Simulation summary

## Ge1 Si1 Ti4 (I422)
PET-OMat-S (machine-learned potential) results
remark: without LO-TO splitting
highest phonon wavenumber at q = 0 (without LO–TO splitting): 397 cm-1